Calculated properties

Task: estimate the hybrid DFT (HSE06) result for Cu_Si in low quartz (silica) (charge +1, spin 2, about C2 symmetry, nucleus: O with 1 Si at 1.69 Å and 1 Cu at 1.98 Å, 1.98 Å from the atom with the most spin, mean of 2 alike) (remark: a lower, rearranged state exists).
Answer: principal ¹⁷O hyperfine value (smallest in size) 10.0 MHz, principal ¹⁷O hyperfine value (middle in size) 18.4 MHz, principal ¹⁷O hyperfine value (largest in size) -79.7 MHz and core-polarization part of the isotropic ¹⁷O hyperfine coupling 29.4 MHz